crystal	space group	theory	result
LaNiRhSbP	P4/nmm	DFT-r2SCAN	magnitude of m_s(Rh) with SOC 0.39 μ_B
Li4 S4 Zr1	C2/m	DFT-r2SCAN	Li–S nearest-neighbor distance 2.41 angstrom; Zr–S nearest-neighbor distance 2.56 angstrom